Within r²SCAN+DMFT at 600 K with J = 0.4 eV and a fixed double counting, FeNiSi (Pnma) (j: 0.4, double counting: fixed, bands: r2scan, kelvin: 600) is found to have a proportion of states on the magnetic ions at the poorer edge of the DMFT band gap, defined as 0 if the gap is absent or set by a broad band of 0.00 %.